First-principles data

Task: estimate the r²SCAN result for the (100) face of PdSbSe (P2$_1$3).
Answer: ΔE_H* (r2SCAN) 0.11 eV, E$_{ads}$ of OOH (r2SCAN) 3.773 eV and atomic hydrogen adsorption energy minus OOH adsorption energy from the r²SCAN meta-GGA -3.67 eV

Task: estimate the r²SCAN result for AgCu$_2$AsTe$_4$ (I-42m).
Answer: ΔE_H* (r2SCAN) -0.21 eV, ΔE_Cl* (r2SCAN) -0.46 eV and E$_{ads}$(H) − E$_{ads}$(Cl) (r2SCAN) 0.25 eV